First-principles data

With r2SCAN+rVV10 with HSE06 band edges, we obtain for monolayer MoSi2N4 on Pt(111) (remark: this method failed a lab check: a barrier's change between two contacts, against spectra) an electron barrier of 1.414 eV and a hole barrier of 0.963 eV. Calculations on TiB/Ge (110) with r2SCAN with HSE06 band edges (remark: this method failed its lab check) yield an electron barrier of 0.52 eV and a hole barrier of 0.13 eV. With r2SCAN with HSE06 band edges, we obtain for Ni2Si on BP(001) (remark: this method failed a lab check: a barrier's change between two contacts on one III–V crystal; this method failed a lab check: a barrier's change between two nitrides or other such compounds on Si or Ge) an electron barrier of 1.42 eV and a hole barrier of 0.53 eV. With HSE06 + SOC, we obtain for the ZnTe/Hg₀.₀₆₂₅Cd₀.₇₅Mg₀.₁₈₇₅Se heterojunction on ZnTe(001) an electron barrier from the first layer into the second of -1.290 eV, a hole barrier from the first layer into the second of 0.912 eV, a calculated first layer's gap of 1.989 eV and a calculated second layer's gap of 1.611 eV. With r2SCAN+rVV10, we obtain for hcp Tl (0001) on top of TiO₂ (100) [P4₂/mnm] a shortest distance across of 2.55 Å and an interface dipole of -1.79 eV. Calculations on a Td-WTe₂ (001)/scheelite-type HfGeO₄ (112) Schottky contact with r2SCAN+rVV10 with HSE06 band edges (remark: this method failed a lab check: a barrier's change between two metals on one substrate) yield an electron barrier of 2.92 eV and a hole barrier of 3.32 eV. Calculations on the AlGaAs (93.75% Al)/Zn₀.₆₂₅Cd₀.₃₇₅S₀.₅₆₂₅Se₀.₄₃₇₅ heterojunction on GaAs(110) with HSE06 + SOC (remark: this method failed a lab check: barrier for electrons) yield an electron barrier from the first layer into the second of -0.491 eV. Calculations on Zr₃Si₂/Si (100), with In segregated at the interface with r²SCAN yield an interface energy of 0.94 J/m². Calculations on P6/mmm HfB2(0001) on P-3m1 BaMg2Bi2(0001) with r2SCAN+rVV10 (remark: this method failed a lab check: work of separation) yield a work of separation of 1.97 J/m². Calculations on an amorphous LaO₀.₉₁N₀.₃₉/SiGe stack with r²SCAN (remark: a learned potential made the glass; this method failed its lab check) yield an insulator density of 5.761 g/cm³ and an insulator's optical permittivity of 4.998. With r2SCAN with HSE06 band edges, we obtain for ScCu/AlN (000-1) (remark: this method failed its lab check) an electron barrier of 1.48 eV and a hole barrier of 4.12 eV. Calculations on orthorhombic NiSi (111) on top of orthorhombic RbO (011) with r2SCAN+rVV10 (remark: this method failed a lab check: work of separation) yield a work of separation of 0.57 J/m².